First-principles data

compound & system & method & remark & result \\
\hline
SiH4(ads) → SiH3(ads) + H(ads) on Si-terminated tetragonal MoSi2(112), CO-precovered at 9.7 nm⁻² & slab area 1.24 × 10⁻¹⁴ cm² per cell & harmonic transition-state theory on rev-vdW-DF2 & this method missed its lab check on clean surfaces' barriers; the layer has a lower arrangement that the search missed; the surface itself rearranges; may include a further rebuilding of the surface & log10 of the reaction probability per collision from the gas (300 °C, if the layer doesn't block it) -26.5 \\
(101) surface of α-cristobalite SiO2 with a single-silanol density of 4.9 nm⁻² & etch step (*O)3Si(CH3) + HCl(g) → (*O)3SiCl + CH4(g) (HCl replacing CH3), simulation box with 1.63 nm² in-plane area & HSE06-D3(BJ)//r2SCAN+rVV10 with a CCSD(T) cluster correction & r2SCAN+rVV10 missed its lab check on barriers & activation barrier (from the adsorbed state) 2.32 eV \\
GaN & Zn(Ga)-Al(Ga) complex, charge 0, spin 1/2, about C1 symmetry, nucleus: Zn with 4 N at 1.98 to 2.24 Å, part of the defect, 2.24 Å from the atom with the most spin & r2SCAN on HSE06 geometries & the isotropic part lacks core polarization & isotropic ⁶⁷Zn hyperfine coupling a -32.1 MHz; axial ⁶⁷Zn hyperfine coupling b (A∥ = a + 2b) 5.78 MHz \\
beta-Si3N4 & Cd(Si), charge state -2, free-carrier scattering neglected, defect concentration 1 × 10²⁰ cm⁻³, directionally averaged & r2SCAN + T-matrix and Boltzmann transport & this method missed its lab check on dopants that give free carriers; the defect's scattering is probably a little low; this method makes the pure crystal's conductivity far too high & lattice thermal conductivity at 300 K (free paths limited by boundaries to 20 nm) 15.6 W/(m K); lattice thermal conductivity at 300 K (free paths limited by boundaries to 100 nm) 25.6 W/(m K); lattice thermal conductivity at 300 K (free paths limited by boundaries to 1000 nm) 35.4 W/(m K) \\